DFT results

r2SCAN predicts that Zn₂IrY₈ in P-1, triclinic has a length of lattice vector a of 5.112 Å, a lattice parameter b of 6.719 Å and a length of lattice vector c of 9.199 Å.